Simulation summary

According to r²SCAN+rVV10, AuIn5Se8 [F-43m] has a bulk modulus of 66 GPa.
According to DFT-r2SCAN, Ti$_{3}$Rh$_{2}$Pd [P4/mmm] has a bulk modulus of 181 GPa.
According to DFT-r2SCAN, Sc$_{3}$MnGa$_{3}$ [C2/m] has a bulk modulus of 83 GPa.
According to DFT-r2SCAN, Eu(SeO3)Cl [Pnma] has a bulk modulus of 39 GPa.
At the DFT-r2SCAN level, Gd3ScO [Pm-3m] shows a bulk modulus of 64 GPa.
At the r²SCAN+U level, BaVO3 [C2221] shows a bulk modulus of 122 GPa.
At the DFT-r2SCAN level, La$_{2}$TeO$_{6}$ (lanthanum orthotellurate) [P2$_{1}$2$_{1}$2$_{1}$] shows a bulk modulus of 116 GPa.
According to DFT-r2SCAN, CaSiTeO$_{6}$ [P312] has a bulk modulus of 130 GPa.
According to DFT-r2SCAN, La4AlSn8 [Pmm2] has a bulk modulus of 55 GPa.
According to r²SCAN+U, LiFeGeO$_{4}$ [Imma] has a bulk modulus of 141 GPa.
According to DFT-r2SCAN, HfCu$_{2}$Zn$_{10}$ [Fmmm] has a bulk modulus of 116 GPa.
According to DFT-r2SCAN, Sc11Os4 [Fm-3m] has a bulk modulus of 107 GPa.
According to DFT-r2SCAN, TaW4Mo5 [P4/mmm] has a bulk modulus of 285 GPa.
According to DFT-r2SCAN, Mg$_{4}$Ag$_{3}$Sn [R$\bar{3}$m] has a bulk modulus of 62 GPa.
At the DFT-r2SCAN level, Sr$_{7}$Ni [C2/c] shows a bulk modulus of 13 GPa.
According to r²SCAN+U, CuCo(SO$_{4}$)$_{2}$ [P2$_{1}$/c] has a bulk modulus of 69 GPa.
According to DFT-r2SCAN, V2RuPt [Cmmm] has a bulk modulus of 244 GPa.
According to DFT-r2SCAN, Sc$_{2}$Ga$_{3}$Si$_{2}$ [C2/m] has a bulk modulus of 93 GPa.
According to DFT-r2SCAN, TaNbC$_{2}$ [R3m] has a bulk modulus of 315 GPa.
At the DFT-r2SCAN level, Mg$_{3}$Pt$_{2}$Al [Fd$\bar{3}$m] shows a bulk modulus of 109 GPa.
According to DFT-r2SCAN, Y$_{2}$AgAl [Pmma] has a bulk modulus of 68 GPa.
At the DFT-r2SCAN level, BaPt6B4 [P-3m1] shows a bulk modulus of 178 GPa.
At the DFT-r2SCAN level, Y$_{4}$PdAg$_{3}$ [P4/mmm] shows a bulk modulus of 78 GPa.
At the r²SCAN+rVV10 level, La2Y2S3 [C2/m] shows a bulk modulus of 72 GPa.
At the DFT-r2SCAN level, CsCO$_{2}$N$_{5}$ [C2/c] shows a bulk modulus of 15 GPa.
According to r²SCAN+rVV10, CdBeTe2 [Pmc21] has a bulk modulus of 50 GPa.
At the r²SCAN+U level, ZnV$_{2}$O$_{4}$ [I4$_{1}$/a] shows a bulk modulus of 188 GPa.
According to DFT-r2SCAN, Ba$_{2}$SrCaO$_{4}$ [P2/m] has a bulk modulus of 86 GPa.
According to DFT-r2SCAN, ZrSi$_{64}$ [P$\bar{4}$3m] has a bulk modulus of 96 GPa.
According to r²SCAN+rVV10, CsGdZnTe$_{3}$ [Cmcm] has a bulk modulus of 22 GPa.
According to DFT-r2SCAN, MgTi$_{4}$N$_{5}$ [Immm] has a bulk modulus of 269 GPa.
According to DFT-r2SCAN, CaAg2In5 [Immm] has a bulk modulus of 54 GPa.